Calculated properties

| compound | symmetry | method | remark | formation energy [eV/atom] |
|---|---|---|---|---|
| HfRuGe | P-62m, no. 189 | PBEsol | - | -0.8 |
| Ti2Te3 | R-3, no. 148 | HSE06 | doubtful: it includes the strain energy of another functional's geometry | -0.8 |